First-principles data

| Crystal | Symmetry | System | Method | Energy relative to the R3 ordering [meV atom⁻¹] |
|---|---|---|---|---|
| Sc$_{3}$GaO$_{6}$ | R32, #155 | ordering with R32 symmetry, 50% of pairs unlike | SevenNet-0 (machine-learned potential) | 4.261 |